First-principles data

Q: What does r2SCAN+rVV10 give for SnPbAs2 in R3m (+1.2% shear strain between [11-20] and [1-100])?
A: The average nearest-neighbor distance is 2.885 Å, the shortest bond length from Sn to its first coordination sphere is 2.824 Å and the distance from Sn to its farthest first-shell neighbor is 2.929 Å.

Q: What does PBEsol+SOC give for MgPb₃S₄ in P4/mmm, #123 (remark: doubtful: the gap is so narrow that the bands may be crossed or inverted)?
A: The calculated direct gap Eg,dir is 0.075 eV.